Computed values

- orthorhombic Ca5Sn3H (space group No. 69), neutral vacancy on the Ca sublattice (VCa) (4-fold site), 36-site supercell, all Δμ = 0 relative to the elemental phases: HSE06 (remark: doubtful: it includes the strain energy of another functional's geometry) defect formation energy 2.73 eV
- hexagonal ordered Sc5Sb1.5As1.5 (space group No. 189), neutral Sb interstitial (Sb_{i}), 32-site supercell, all Δμ = 0 relative to the elemental phases: HSE06 (remark: doubtful: it includes the strain energy of another functional's geometry) defect formation energy -1.65 eV
- tetragonal SrZrPd2 (space group No. 123), neutral vacancy on the Zr sublattice (VZr), 32-site supercell, all Δμ = 0 relative to the elemental phases: r2SCAN+D3(BJ) defect formation energy 2.87 eV
- hexagonal TiNbAlN (space group No. 187), neutral vacancy on the N sublattice (VN), 32-site supercell, all Δμ = 0 relative to the elemental phases: r2SCAN+SOC (remark: doubtful: it includes the strain energy of another functional's geometry) defect formation energy 3.59 eV
- TiSn3S6Se2 (space group P-3m1), neutral S vacancy (site 3 of 3), 36-atom cell, from the pure elements: rVV10 defect formation energy 1.37 eV
- trigonal In7GaTe2Se6 (space group No. 156), neutral Ga on the Se site (GaSe) (site 6 of 6), 48-site supercell, all Δμ = 0 relative to the elemental phases: PET-OMat-S+D3(BJ) (machine-learned potential) defect formation energy 2.72 eV
- trigonal Hf3Zr2Se6Te4 (space group No. 156), neutral vacancy on the Zr sublattice (VZr) (site 2 of 2), 45-site supercell, all Δμ = 0 relative to the elemental phases: OFR2 (remark: doubtful: it includes the strain energy of another functional's geometry) defect formation energy 4.80 eV
- tetragonal Hf2Pd3Ag (space group No. 99), neutral vacancy on the Ag sublattice (VAg), 24-site supercell, all Δμ = 0 relative to the elemental phases: r2SCAN+SOC (remark: doubtful: it includes the strain energy of another functional's geometry) defect formation energy 1.61 eV
- hexagonal Zr4SnC2Se (space group No. 187), neutral vacancy on the Zr sublattice (VZr) (site 2 of 2), 32-site supercell, all Δμ = 0 relative to the elemental phases: SevenNet-0 (machine-learned potential) defect formation energy 3.61 eV
- tetragonal In4GaP3Sb2 (space group No. 119), neutral Sb on the P site (SbP) (next to 4 In), 30-site supercell, all Δμ = 0 relative to the elemental phases: PET-MAD-S 1.6+D3(BJ) (machine-learned potential) defect formation energy 0.38 eV
- trigonal TaSn2SSe5 (space group No. 156), neutral vacancy on the Se sublattice (VSe) (site 4 of 5), 36-site supercell, all Δμ = 0 relative to the elemental phases: AM05 (remark: doubtful: it includes the strain energy of another functional's geometry) defect formation energy 1.21 eV
- orthorhombic ordered Hf2.5Ti2.5Ge3 (space group No. 38), neutral vacancy on the Hf sublattice (VHf) (next to 5 Ge, 5 Hf and 5 Ti), 32-site supercell, all Δμ = 0 relative to the elemental phases: rev-vdW-DF2 (remark: doubtful: it includes the strain energy of another functional's geometry) defect formation energy 3.14 eV
- orthorhombic Sc3ZnN (space group No. 74), neutral vacancy on the N sublattice (VN), 30-site supercell, all Δμ = 0 relative to the elemental phases: N12 (remark: doubtful: it includes the strain energy of another functional's geometry) defect formation energy 4.09 eV
- rhombohedral Hf4C3S (space group No. 166), neutral H interstitial (H_{i}), 32-site supercell, all Δμ = 0 relative to the elemental phases: rev-vdW-DF2 (remark: doubtful: it includes the strain energy of another functional's geometry) defect formation energy 1.16 eV
- cubic TiIrCuAl (space group No. 216), neutral Cu on the Al site (CuAl), 32-site supercell, all Δμ = 0 relative to the elemental phases: PBEsol defect formation energy 1.55 eV
- tetragonal Al8NP7 (space group No. 115), neutral vacancy on the N sublattice (VN), 64-site supercell, all Δμ = 0 relative to the elemental phases: LDA (remark: doubtful: it includes the strain energy of another functional's geometry) defect formation energy 4.79 eV
- monoclinic Pb7S4Se3 (space group No. 8), neutral vacancy on the Se sublattice (VSe) (site 2 of 3), 42-site supercell, all Δμ = 0 relative to the elemental phases: PET-MAD-S 1.6 (machine-learned potential) defect formation energy 2.71 eV
- Sc6O5 (space group C2/m), neutral Sc vacancy (site 1 of 2), 33-atom cell, O-rich: LDA (remark: doubtful: it includes the strain energy of another functional's geometry) defect formation energy -4.20 eV
- tetragonal TiCo4Al3 (space group No. 139), neutral Al on the Ti site (AlTi), 32-site supercell, all Δμ = 0 relative to the elemental phases: r2SCAN defect formation energy 0.21 eV
- rhombohedral LiDySe2 (space group No. 166), neutral vacancy on the Li sublattice (VLi), 28-site supercell, all Δμ = 0 relative to the elemental phases: PBEsol defect formation energy 2.74 eV
- MgTiPtPd (space group F-43m), neutral Pt-on-Pd antisite, 32-atom cell, from the pure elements: TM defect formation energy -0.39 eV
- monoclinic La2Zn2In3 (space group No. 11), neutral vacancy on the In sublattice (VIn) (6-fold site), 28-site supercell, all Δμ = 0 relative to the elemental phases: r2SCAN+SOC (remark: doubtful: it includes the strain energy of another functional's geometry) defect formation energy 1.96 eV
- tetragonal MgAl2Se4 (space group No. 82), neutral vacancy on the Se sublattice (VSe), 56-site supercell, all Δμ = 0 relative to the elemental phases: HSE06 (remark: doubtful: it includes the strain energy of another functional's geometry) defect formation energy 3.60 eV
- ZrNb2MoS8 (space group P3m1), neutral Mo-on-Nb antisite (site 2 of 2), 36-atom cell, from the pure elements: mBEEF (remark: doubtful: it includes the strain energy of another functional's geometry) defect formation energy 1.11 eV
- monoclinic Fe3Co2Pt3Ni4 (space group No. 6), neutral vacancy on the Co sublattice (VCo) (next to 4 Fe, 5 Ni and 3 Pt), 24-site supercell, all Δμ = 0 relative to the elemental phases: r2SCAN (remark: doubtful: it includes the strain energy of another functional's geometry) defect formation energy 1.52 eV
- monoclinic Na2Li2ZrO4 (space group No. 12), neutral vacancy on the Li sublattice (VLi), 27-site supercell, all Δμ = 0 relative to the elemental phases: vdW-DF-cx (remark: doubtful: it includes the strain energy of another functional's geometry) defect formation energy 4.25 eV
- monoclinic La3Rh4Ga2 (space group No. 12), neutral La interstitial (La_{i}), 27-site supercell, all Δμ = 0 relative to the elemental phases: PBEsol defect formation energy 1.61 eV
- monoclinic ordered In0.6Al0.4As (space group No. 12), neutral vacancy on the Al sublattice (VAl), 30-site supercell, all Δμ = 0 relative to the elemental phases: r2SCAN defect formation energy 1.84 eV
- Au2AgZn (space group P4/mmm), neutral Au-on-Zn antisite, 32-atom cell, from the pure elements: HSE06 (remark: doubtful: it includes the strain energy of another functional's geometry) defect formation energy 0.70 eV
- orthorhombic PtNi3 (space group No. 65), neutral H interstitial (H_{i}), Ni-rich environment, 32 atoms per supercell: GAM (remark: doubtful: it includes the strain energy of another functional's geometry) defect formation energy 0.48 eV
- monoclinic Cd3Hg2Se2Te3 (space group No. 8), neutral vacancy on the Te sublattice (VTe) (next to 4 Cd), 30-site supercell, all Δμ = 0 relative to the elemental phases: vdW-DF2 (remark: doubtful: it includes the strain energy of another functional's geometry) defect formation energy 1.03 eV
- cubic Ba3MgO (space group No. 221), neutral vacancy on the O sublattice (VO), 40-site supercell, all Δμ = 0 relative to the elemental phases: PBEsol defect formation energy 5.72 eV